Simulation summary

Calculations on a Rh(Mo) center in Mo-Co-Al compound MoCoAl₂ (P4/mmm) (site fraction 1/8) with GGA-PBE yield a length of lattice vector a of 2.862 angstrom, a unit-cell edge length c of 6.536 angstrom, a doped-site bond distance d_avg, averaged over the 12 nearest neighbours of 2.805 angstrom and a lattice volume change on a per-atom basis of -0.551 %. With GGA-PBE, we obtain for a neutral Al vacancy (site 3 of 6) in GaAl3As4 (Pm) (32-atom cell) an average outward breathing displacement of the defect's nearest neighbours of -0.051 angstrom and a maximum host-atom displacement of 0.136 angstrom.